Simulation summary

NbTi3Si2Ge2 [Pmmm], substitutional Al on the Ge site (Al_Ge), 25% Al doping; LDA; electronic DOS in a window of about ±0.4 eV centered on the Fermi energy 0.641 states/eV per atom
ordered Hf0.5Ti0.5B2 [Immm]; PBEsol; electronic DOS in a window of about ±0.4 eV centered on the Fermi energy 0.119 states/eV per atom
HfVO4 [P-421m]; WC; electronic DOS in a window of about ±0.4 eV centered on the Fermi energy 0.345 states/eV per atom; DOS spin polarization near EF 98.02 %; max. atomic spin moment ms 0.997 μB
Sr2TiTaO6 [P4/mmm], substitutional Na on the Sr site (Na_Sr), substitution level 1/8; PBEsol (remark: doubtful); electronic DOS in a window of about ±0.4 eV centered on the Fermi energy 0.180 states/eV per atom
HfNb3C4 [R-3m], substitutional Cr on the Nb site (Cr_Nb) (site 2 of 2), substitution level 1/12; PBEsol; electronic DOS in a window of about ±0.4 eV centered on the Fermi energy 0.346 states/eV per atom; DOS spin polarization near EF 3.32 %; total spin magnetic moment of the cell 1.387 μB; max. atomic spin moment ms 1.633 μB
RuRh [P4/mmm]; PBE; electronic DOS in a window of about ±0.4 eV centered on the Fermi energy 1.152 states/eV per atom; isotropic shear modulus μ (Hill approximation) 180.4 GPa; Hill-averaged Young's modulus 447.5 GPa; VRH Poisson's ratio 0.240; aggregate compressional wave velocity VP 6.617 km s⁻¹; speed of sound (shear waves, polycrystal) 3.869 km s⁻¹
La12AlGaAs2 [I4/mmm]; RPBE+D3; electronic DOS in a window of about ±0.4 eV centered on the Fermi energy 1.197 states/eV per atom
RuNiAl2 [P4/mmm], neutral Ru vacancy, 32-atom cell; WC; electronic DOS in a window of about ±0.4 eV centered on the Fermi energy 0.416 states/eV per atom
Pd2Si [I4/mmm], at a (001) biaxial strain of +1.5%; LAK; electronic DOS in a window of about ±0.4 eV centered on the Fermi energy 0.404 states/eV per atom
dyscrasite (Ag3Sb) [Pmm2]; LDA; electronic DOS in a window of about ±0.4 eV centered on the Fermi energy 0.302 states/eV per atom
Ag [Fm-3m], neutral N interstitial, 27-atom cell; PBE+D4 (remark: doubtful: the k-mesh, or the interpolation on it, may be too coarse); electronic DOS in a window of about ±0.4 eV centered on the Fermi energy 0.326 states/eV per atom
S [Pm-3m]; r2SCAN; electronic DOS in a window of about ±0.4 eV centered on the Fermi energy 0.442 states/eV per atom